At the ωB97X-D3(BJ) level, the gas-phase reaction RuCp2 + Si(OH)3(Si(OH)3) → Ru(Si(OH)3)Cp + Si(OH)3(cyclo[CHCHCHCHCH]) (second reactant: a molecular model of an oxygen vacancy, which is an Si-Si bond; surface modeled: silica) shows a Ru-C distance (reacting bond in the first reactant) of 2.17 Å, a Ru-C Mayer bond order (reacting bond in the first reactant) of 2.44, a Hirshfeld charge on the Ru in the first reactant of 0.30 e, a Si-Si distance (reacting bond in the second reactant) of 2.32 Å, a Si-Si Mayer bond order (reacting bond in the second reactant) of 0.88 and a Hirshfeld charge on the Si at the reaction site in the second reactant of 0.42 e.

According to r2SCAN on r2SCAN+rVV10 geometries, a surface O atom (bonded to 3 Zn, and to Si of the adsorbate; 0.2 Å above the adsorbate-free surface's top heavy atom) beside the adsorbed product of the step SiMe3(NMe2) → SiMe3* + NMe2* on adsorbate-free wurtzite-type ZnO(10-10) (adsorbed at an areal density of 0.75/nm²) (remark: the product may have lower forms) has a Bader charge of O (ground state) of -1.48 e and a Bader charge of O (with the core hole, counting its charge) of -0.91 e.

At the r2SCAN+rVV10//rev-vdW-DF2 level, the elementary step NH3* + O* → NH2* + OH* on Ni(111) (remark: not checked against measurements) shows a reaction energy (each species adsorbed separately) of -0.02 eV.

According to r2SCAN ΔSCF, an In atom (neighbours O at 2.01, 2.04, 2.06 and 2.12 Å; nearest metal Ga at 3.21 Å) in amorphous phase of In-Ga-Zn-O with 1:3:2 cation stoichiometry (quenched structure 1, no defects) (remark: not checked against measurements; a learned potential made the glass) has a core-level In 3d binding-energy shift (relative to its element's mean in the defect-free film) of 0.05 eV.

At the scalar-relativistic ωB97M-V level, an isolated neutral Al–Y atom pair (lowest electronic state found, relative to the separated-atom limit) (remark: not checked against measurements) shows an interaction energy (1.1 Å apart) of 74.12 eV, an interaction energy (1.2 Å apart) of 49.82 eV, an interaction energy (1.3 Å apart) of 33.29 eV, an interaction energy (1.4 Å apart) of 22.31 eV, an interaction energy (1.5 Å apart) of 15.06 eV and an interaction energy (1.6 Å apart) of 10.25 eV.

At the RPBE//r2SCAN+rVV10 level, a neutral Si atom on Ga's site in clean (111)B surface of GaAs with 2×2 reconstruction (in-plane supercell area 1.66 nm²) (remark: r2SCAN+rVV10 missed its lab check) shows a segregation energy from the sixth atomic layer to the fourth atomic layer (negative if favourable) of 0.01 eV.

At the ωB97M-V//ωB97X-D3(BJ) level, the gas-phase ion-pair formation e⁻ + GaMe(NMe2)2 → Ga(NMe2)2⁺ + CH3⁻ + e⁻ (remark: not checked against measurements) shows a thermochemical threshold energy at 0 K of 9.46 eV.

At the HSE06 (partly with r2SCAN force constants) + T-matrix and Boltzmann transport level, Fe_i in 3C-SiC (neutral defect with 2 unpaired electrons) (remark: the same calculation in r2SCAN missed its lab check; leaves out scattering by the defect's spin or reorientation; may not be converged in the phonon mesh; from a small supercell, whose images affect the defect strongly) shows a lattice thermal conductivity at 300 K (1e17 defects/cm³) of 537 W/(m K), a lattice thermal conductivity at 300 K (1e18 defects/cm³) of 508 W/(m K), a lattice thermal conductivity at 300 K (1e19 defects/cm³) of 389 W/(m K) and a lattice thermal conductivity at 300 K (1e20 defects/cm³) of 200 W/(m K).